Calculated properties

1. PtAu (space group Cmmm): r2SCAN colour CIELAB (L*) 85, colour CIELAB (a*) 0.00, colour CIELAB (b*) 7, colour CIELAB (C*) 7
2. Sr₂LaAg₃ (space group Cmmm, #65): r2SCAN colour CIELAB (L*) 71, colour CIELAB (a*) 8, colour CIELAB (b*) -2, colour CIELAB (C*) 8
3. SrAgZn2 (space group Pmn21): r2SCAN colour CIELAB (L*) 88, colour CIELAB (a*) -1, colour CIELAB (b*) 6, colour CIELAB (C*) 6
4. CaLa₂Cu (space group P4mm, #99): r2SCAN colour CIELAB (L*) 85, colour CIELAB (a*) -1, colour CIELAB (b*) 7, colour CIELAB (C*) 7